Compound & Symmetry & Case & Method & Result \\
\hline
BaHO2Ti & #123 & double counting: following, bands: r2scan, kelvin: 600 & r2SCAN+DMFT at 600 K & resistivity's change with a tenth of the assumed scattering rate 40 %; paramagnet's electronic thermal conductivity at 600 K by DMFT 6.1 W/(m K) \\
GaMnY & #74 & - & r2SCAN+DMFT at 600 K with a fixed double counting & resistivity's change with a tenth of the assumed scattering rate 8 %; paramagnet's power factor at 600 K by DMFT 0.0 μW/(cm K²); paramagnet's electronic thermal conductivity at 600 K by DMFT 9.3 W/(m K) \\
FeGe2 & #140 & double counting: fixed, bands: r2scan, kelvin: 600 & r2SCAN+DMFT at 600 K with a fixed double counting & resistivity's change with a tenth of the assumed scattering rate 39 %; paramagnet's electronic thermal conductivity at 600 K by DMFT 19.4 W/(m K) \\
CrGe5SeTe6 & #160 & double counting: fixed, bands: r2scan, kelvin: 600 & r2SCAN+DMFT at 600 K with a fixed double counting & resistivity's change with a tenth of the assumed scattering rate 83 % \\
B6Co21Ge2 & #225 & - & r2SCAN+DMFT at 600 K with a fixed double counting & resistivity's change with a tenth of the assumed scattering rate 43 %; paramagnet's electronic thermal conductivity at 600 K by DMFT 17.7 W/(m K) \\
C18Fe12Y11 & #25 & - & r2SCAN+DMFT at 600 K with a fixed double counting & resistivity's change with a tenth of the assumed scattering rate 21 %; paramagnet's electronic thermal conductivity at 600 K by DMFT 6.3 W/(m K) \\
Fe3MnSi4 & #146 & j: 1.0, double counting: fixed, bands: r2scan, kelvin: 600 & r2SCAN+DMFT at 600 K with J = 1 eV and a fixed double counting & resistivity's change with a tenth of the assumed scattering rate 25 %; paramagnet's electronic thermal conductivity at 600 K by DMFT 5.2 W/(m K) \\
Au7Mn & #225 & double counting: fixed, bands: r2scan, kelvin: 600 & r2SCAN+DMFT at 600 K with a fixed double counting & resistivity's change with a tenth of the assumed scattering rate 42 %; paramagnet's electronic thermal conductivity at 600 K by DMFT 37.1 W/(m K) \\